{"formula": "baddeleyite-type HfO2", "case": "point defect Cd_Hf, charge -1, spin 1/2, about C1 symmetry, nucleus: Hf with 7 O at 2.08 to 2.16 Å, 2.08 Å from the atom with the most spin", "xc": "DD-PBE0 on HSE06 geometries", "remark": "this charge is never the stable one; the isotropic part lacks core polarization", "isotropic hyperfine coupling constant of ¹⁷⁷Hf [MHz]": -21.5, "¹⁷⁷Hf dipolar HFC A_dip (A∥ = A_iso + 2A_dip) [MHz]": 0.55}
{"formula": "HfZrO4", "sg": "Pc", "case": "Al on Hf's site next to interstitial H, polar orthorhombic phase, Hf and Zr in alternate (001) planes, charge +1, spin 1/2, about C1 symmetry, nucleus: Hf with 7 O at 2.08 to 2.22 Å, 2.13 Å from the atom with the most spin", "xc": "HSE06 hybrid DFT", "remark": "a lower, rearranged state exists; the isotropic part lacks core polarization", "isotropic hyperfine coupling constant of ¹⁷⁷Hf [MHz]": -23.2, "¹⁷⁷Hf dipolar HFC A_dip (A∥ = A_iso + 2A_dip) [MHz]": -0.77}
{"formula": "hafnon (HfO4Si)", "case": "vanadium-on-Hf substitution, charge -2, spin 3/2, about C2v symmetry, nucleus: Hf with 8 O at 2.06 to 2.31 Å, 3.44 Å from the atom with the most spin, mean of 2 alike", "xc": "PBEsol on HSE06 geometries", "remark": "hardly checked against measurements for such a metal; the isotropic part lacks core polarization", "isotropic hyperfine coupling constant of ¹⁷⁷Hf [MHz]": 2.68, "¹⁷⁷Hf dipolar HFC A_dip (A∥ = A_iso + 2A_dip) [MHz]": 0.12}
{"formula": "AlN", "case": "C_N-Hf_Al, charge -1, spin 1/2, about Cs symmetry, nucleus: Hf with 1 C at 2.05 Å and 3 N at 2.06 to 2.14 Å, part of the defect and with the most spin", "xc": "HSE06 hybrid DFT", "remark": "hardly checked against measurements for such a metal; the orbital term is left out, and may be large; the isotropic part lacks core polarization", "isotropic hyperfine coupling constant of ¹⁷⁷Hf [MHz]": 89.0, "¹⁷⁷Hf dipolar HFC A_dip (A∥ = A_iso + 2A_dip) [MHz]": 23.4}